Q: What does HSE06 on r2SCAN geometries give for an O atom (bonded to 3 Ga; 3.75 Å from the defect) at interstitial H (charge +1; as a hydroxyl; nearest metals Ga at 2.5 Å, In at 2.6 Å, Ga at 2.6 Å, In at 2.6 Å and Ga at 2.7 Å) in amorphous indium-gallium oxide (1:5 In:Ga) (remark: such values missed their lab check; a learned potential made the glass)?
A: The quadrupole coupling C_Q of ¹⁷O is 4.57 MHz.